Calculated properties

Calculations on the reaction [C2H5O]* + Mo(PhEt)2 → [C2H5O]Mo(PhEt)* + PhEt (Mo(PhEt)2 = bis(ethylbenzene)molybdenum) at a full inhibitor layer of ethanol (bound by EtOH → C2H5O* + ½ H2; 5.9 per nm²), less one molecule per cell, on clean molybdenum (110) surface (1.54 nm² cell) with rev-vdW-DF2//r2SCAN+rVV10 (remark: not checked against measurements; a structure isn't fully relaxed; the reference layer relaxed to a lower form; the separated products may be too high) yield a reaction energy to the fully separated products, referenced to the separated reactants of 0.21 eV.